Computed values

| formula | symmetry | method | largest spin moment on one atom [μB] | experiment |
|---|---|---|---|---|
| MnP-type FeAs | - | DFT (r2SCAN) | 1.893 | ordered moment 0.5 μB (MnP type, for Fe, double-helical magnetic order) |
| BiCrSnO5 | C2/m | DFT (r2SCAN) | 0.970 | - |
| Ba2Y2Mn4O11 | Cmmm | PBE+U | 3.850 | - |
| CdCo3O4 | P3m1 | DFT (r2SCAN) | 2.463 | - |